{"compound": "amorphous oxide with a metal composition of In:Ga:Zn = 2:1:2", "system": "O atom (bonded to 3 In and 1 Ga; to 3 In without the defect; 3.12 Å from the defect) at an O vacancy holding one H (charge -1; as H on metal; the missing O was bonded to 3 In and 1 Ga; nearest metals Ga at 1.6 Å, In at 2.2 Å, In at 2.4 Å, In at 2.5 Å and Ga at 3.4 Å)", "method": "r²SCAN", "remark": "such values missed their lab check; a learned potential made the glass; it may ionize in a larger cell; metals trap two of the electrons, and in HSE06 such forms are almost never as stable as charge +1; includes a lasting rearrangement of the glass", "quadrupole coupling C_Q of ¹⁷O [MHz]": 3.63, "field-gradient asymmetry η": 0.38}
{"compound": "a shorted capacitor of tetragonal (P4mm) KNbO3 (001) between Pd(001) electrodes", "system": "17 cation planes thick, ending in NbO2, fcc Pd strained to fit the film, abrupt single-domain model", "method": "r2SCAN+rVV10", "remark": "not checked against measurements; carriers spilled into the film in r2SCAN+rVV10, so barriers and fields reflect a pinned band edge, not the interface", "out-of-plane zero-field polarization of the structure in the film's middle [μC/cm²]": 30.7}
{"compound": "4H-CSi", "system": "Cl-O pair (Cl_C–O_i), 4H polytype, charge -1, Cs symmetry, local vibrational mode: the only one found about its light atoms", "method": "r²SCAN", "remark": "further local modes may be missing", "isotope shift of the harmonic wavenumber (¹⁸O in place of ¹⁶O at the defect's O) [cm-1]": -21.7}
{"compound": "gaseous RuH(CO)2", "system": "name: dicarbonylhydridoruthenium", "method": "ωB97M-V//ωB97X-D3(BJ)", "Ru 4d share of the extra electron's orbital in the relaxed anion [%]": 76, "Ru 5s share of the extra electron's orbital in the relaxed anion [%]": 21, "root-mean-square radius of the extra electron's orbital in the relaxed anion [Å]": 1.4}
{"compound": "clean Cu(111) surface", "system": "reaction Ru(tmm)(CO)3 → Ru(CO)3* + tmm* (Ru(tmm)(CO)3 = tricarbonyl(trimethylenemethane)ruthenium) at a full inhibitor layer of benzotriazole (bound by benzotriazole → C6H4N3* + ½ H2; 4.7 per nm²), A = 1.48 nm², P = 10 Pa", "method": "transition-state theory on rev-vdW-DF2//r2SCAN+rVV10", "remark": "not checked against measurements; a surface atom is drawn up, over an unknown barrier; from a constrained structure, not a true saddle; its electronic state is in doubt; the final products' energy is unknown; with estimated vibrations", "log10 of the net rate per site in s⁻¹, ignoring competing reactions (150 °C)": -40.5, "log10 of the net rate per site in s⁻¹, ignoring competing reactions (250 °C)": -32.8, "log10 of the net rate per site in s⁻¹, ignoring competing reactions (350 °C)": -27.6}
{"compound": "e + TiBr3 → Br + TiBr2+ + 2e (dissociative ionization, gas phase)", "method": "B2GP-PLYP-D3(BJ)//ωB97X-D3(BJ)", "remark": "not checked against measurements", "thermochemical threshold energy at 0 K [eV]": 11.78}
{"compound": "gaseous HfH3", "method": "PBE0-D3(BJ)", "dipole moment [D]": 0.67, "HOMO energy [eV]": -5.43, "theoretical HOMO-LUMO gap [eV]": 3.48, "zero-point energy [kJ/mol]": 39.3, "standard entropy at 298 K [J/(mol K)]": 249, "harmonic wavenumber of the strongest infrared band [cm-1]": 1674}
{"compound": "Mo + W system (two neutral atoms in free space)", "system": "lowest electronic state obtained, classical binary collision, repulsive part of the potential only, energy in the centre-of-mass frame", "method": "scalar-relativistic ωB97M-V", "remark": "not checked against measurements", "momentum-transfer cross section (at 100 eV) [Å²]": 4.62, "momentum-transfer cross section (at 300 eV) [Å²]": 3.18, "momentum-transfer cross section (at 1000 eV) [Å²]": 1.90, "momentum-transfer cross section (at 3000 eV) [Å²]": 1.07}
{"compound": "amorphous Si3N4 with 4.3 NH2 and 4.3 NH per nm²", "system": "reacted B2H6 (rearranged), coverage 0.86 per nm²", "method": "r2SCAN on r2SCAN+rVV10 geometries", "remark": "one small patch, and a learned potential made the glass; the surface is metastable, as it has a lower form; other products may be lower", "shift of the vacuum level by the adsorbate (relative to the adsorbate-free surface) [eV]": 1.10}
{"compound": "Au", "space_group": "Fm-3m", "system": "freestanding 1.19-nm-thick (111)-oriented thin film, at 300 K, for charge transport in the [1-21] direction in a slab of 5 atomic planes", "method": "RPBE on rescaled r2SCAN geometries", "remark": "not checked against measurements", "ballistic conductance per width [G₀/nm]": 13.0, "ballistic conductance per cross-sectional area [×10¹⁵ S/m²]": 0.833, "ratio to the bulk's ballistic conductance per area": 0.996, "ratio to the bulk's conductivity (at the same constant relaxation time)": 0.998}
{"compound": "gas-phase reaction PEt3 + HF → PEt2F + C2H6", "method": "r2SCAN-D4//PBE0-D3(BJ)", "remark": "not checked against measurements; the barrier from the reactants' complex may be much higher", "activation enthalpy at 298 K (one step, from separated reactants) [kJ/mol]": 220.7}
{"compound": "adsorbed H2S on clean GaAs(110)", "system": "molecular adsorption, coverage 0.74 nm⁻²", "method": "RPA+rSE@PBEsol//r2SCAN+rVV10", "remark": "this method missed its lab check", "adsorption energy (negative if bound) [eV]": -0.75}
{"compound": "hydroxylated monoclinic ZrO2(-111), with 4.5 bridging OH per nm²", "system": "reaction BuPO3H2 → O2P(OH)Bu* + H* (by O-H scission; BuPO3H2 = butylphosphonic acid), 1.33 nm² cell, gas at 10 Pa", "method": "transition-state theory on ωB97M-V//r2SCAN+rVV10", "remark": "r2SCAN+rVV10 missed its lab check on sticking probabilities; a lower path may exist; includes a rearrangement of the surface", "log10 of the rate constant of the reaction from the adsorbed state in s⁻¹ (250 °C)": 13.0}
{"compound": "gaseous WClBr4", "system": "name: tetrabromochlorotungsten", "method": "ωB97X-D3(BJ)", "largest Br-W-Cl angle [degrees]": 120}
{"compound": "Ti-doped m-Hf0.5Zr0.5O2 (P21/c), 6.25 cat% Ti", "system": "lattice-matched to the polar phase's (001) plane under +3% biaxial strain, own minimum-energy orientation, cation disorder from a single Hf15Zr15Ti2O64 SQS", "method": "GGA-PBEsol", "remark": "not checked against measurements", "theoretical band gap (counting any defect levels) [eV]": 3.04}
{"compound": "a-Al2O3 (7.2 OH/nm²)", "system": "reaction [C2H5O]* + MoOCl4 → Cl* + [C2H5O]MoOCl3 at a full inhibitor layer of ethanol (bound by EtOH + OH* → C2H5O* + H2O; 5.4 per nm²), less one molecule per cell,, A = 1.11 nm², P = 10 Pa", "method": "transition-state theory on optB88-vdW//r2SCAN+rVV10", "remark": "not checked against measurements; an unconfirmed saddle; one patch of a glass that a learned potential made; the slab has a lower form; with estimated vibrations", "Arrhenius activation energy of the reaction from the adsorbed state (400 °C) [eV]": 0.61, "log10 of the rate constant of the reaction from the adsorbed state in s⁻¹ (400 °C)": 8.6, "log10 of the reaction probability per collision (400 °C)": -2.8}
{"compound": "Si(100)-(2×1)-H phase with all dimers doubly occupied as H–Si–Si–H", "system": "band of the Si-H stretch of SiH bonded to three Si (4 modes per cell) at the reacting site after the step Si-H* + MoCl5 → Si-MoCl4* + HCl, in-plane cell area of 1.2 nm²", "method": "r2SCAN+rVV10", "remark": "not checked against measurements; this method's intensities are noisy on Si and Ge, and weak ones by twofold or more; the product may have lower forms", "infrared intensity (per cell, field normal to the surface) [km/mol]": 17}
{"compound": "perovskite SrTiO3/BaTiO3 (001) superlattice", "system": "1 and 1 cation planes in turn, stress-free, space group Cm, pseudocubic axes a ≤ b", "method": "PBEsol on r2SCAN+rVV10 geometries", "remark": "this method missed its lab check", "optical permittivity along a": 6.11, "optical permittivity along b": 6.11, "optical permittivity along c": 6.14}
{"compound": "α-Ga2O3", "system": "Ti interstitial defect (Ti_i)", "method": "r2SCAN with HSE06 band edges", "remark": "a lower state may be missing; the guest may have taken a host atom's site; an unsure finite-size correction; a charge may not be stable; such peaks were too low in GaN", "emission peak if radiative (hole capture at charge +3) [eV]": 1.86}
{"compound": "adsorbed Cl atom on the Ru(0001) surface", "system": "1.7 Cl atoms per nm², energetically preferred site", "method": "rev-vdW-DF2", "height of Cl above the clean surface's top atoms [Å]": 1.94, "distance from Cl to the nearest Ru [Å]": 2.49, "Bader charge of Cl [e]": -0.44}
{"compound": "(211) twin boundary in rutile TiO2", "method": "HSE06", "remark": "not checked against measurements; may depend on the cell's size", "work of separation [J/m²]": 1.39}
{"compound": "gaseous InCl2(OSiH3)", "system": "name: dichloro(siloxo)indium", "method": "CCSD(T)//ωB97X-D3(BJ)", "remark": "not checked against measurements", "vertical ionization energy [eV]": 11.27, "vertical electron affinity [eV]": 1.07, "adiabatic electron affinity [eV]": 2.38, "anion vertical detachment energy [eV]": 3.52}
{"compound": "Si2ON2", "space_group": "Cmc21", "system": "B on N's site", "method": "HSE06", "distance from the B atom to its nearest neighbour, O (charge +4) [Å]": 1.36, "displacement of the B atom from the lattice site (charge +4) [Å]": 1.70, "distance from the B atom to its nearest neighbour, N (charge +2) [Å]": 1.45, "displacement of the B atom from the lattice site (charge +2) [Å]": 0.53, "distance from the B atom to its nearest neighbour, Si (charge 0) [Å]": 1.90, "displacement of the B atom from the lattice site (charge 0) [Å]": 0.17}
{"compound": "gaseous ZrCl2Br", "system": "name: bromodichlorozirconium", "method": "r2SCAN-D4//ωB97X-D3(BJ)", "remark": "not checked against measurements; a ground state's spin is unsure", "adiabatic electron affinity [eV]": 1.34, "anion vertical detachment energy [eV]": 1.43}